Computed values

At the r²SCAN level, InGa3AlPAs4 (Cm) shows a D_calc of 4.860 g/cc, a mean nearest-neighbor separation of 2.441 Å, a cell length a of 21.00 Å, a lattice parameter b of 4.034 Å, a cell length c of 5.710 Å and a β angle of the conventional unit cell of 105.7 degrees. According to HSE06@PBE, the (001) surface plane of rock-salt calcium selenide (Fm-3m) (t_film = 17.9 Å) has a calculated energy gap of 3.30 eV. When bulk CaSe (NaCl type, Fm-3m) is measured, the band gap is 3.85 eV (single crystal, 2 K, indirect, X conduction band to Γ valence band). At the r²SCAN level, neutral F_i in SnSi4C5 (P3m1) (cell size N_atoms = 30) (remark: doubtful) shows a M_tot per cell of 0.095 μB and a largest atomic spin magnetic moment of 0.017 μB. At the r2SCAN+rVV10 level, Bi_Si (site 1 of 5) in GeSi5C5Sn (P3m1) (1/20 substitution) shows a DOS near EF (about ±0.4 eV) of 0.139 states/eV per atom.